Computed values

With PBEsol, we obtain for intermetallic V₂WMn₂ (R3̄m, no. 166) a lowest optical phonon frequency at Γ (imaginary shown as negative) of 212.3 1/cm.

With PET-MAD-S 1.6 (machine-learned potential), we obtain for Zn3Cd3Se5Te (C2/m) an atomic volume of 22 A^3/atom.

Calculations on C₄H₁₀F₄SiS₂ (P2₁/c, no. 14) with r²SCAN+rVV10+SOC yield a m_e* of 1.28 m_e.

With PET-OMat-S (machine-learned potential), we obtain for hafnium iron gold silicide (HfFeAuSi₂) (I4̄m2, no. 119) (remark: without LO-TO splitting) a highest Γ-point phonon frequency of 525 1/cm.